DFT results

Calculations on F6PdRbSr (Imma) with r2SCAN meta-GGA yield a mean local plus induced spin moment per Pd atom of 1 μB.
With r2SCAN meta-GGA, we obtain for Ba2CoN2 (C2/m) a mean local plus induced spin moment per Co atom of 1.91 μB.
Calculations on Y2MgVO6 (R-3) with r2SCAN+U yield a mean local plus induced spin moment per V atom of 1 μB.
Calculations on Cr2Na2S6Sb (C2/m) with r2SCAN meta-GGA yield a mean local plus induced spin moment per Cr atom of 2.5 μB.